Computed values

| Compound | System | Theory | Remark | Average interatomic distance in the bonds that stretch [Å] |
|---|---|---|---|---|
| Q³ α-cristobalite SiO2(101) surface (4.9 SiOH nm⁻²) | band of the Hf-O stretch of O bonded to Hf and In (mixed with the motion of the slab's own bonds; one mode per cell) at the reacting site after the step Hf-O-H* + InMe3 → Hf-O-InMe2* + CH4 (earlier: HfCl4 binds at O-H and loses Cl as HCl, then H2O replaces the grafted group's Cl with OH, releasing HCl (three times)), cell covering 1.6 square nanometres | rev-vdW-DF2 | the product may have lower forms | 1.951 |